First-principles data

## NbWTi2O8 [No. 6], (001)-plane biaxial strain: -1.5%
PBE results
density of states within about 0.4 eV of the Fermi level: 0.399 states/eV per atom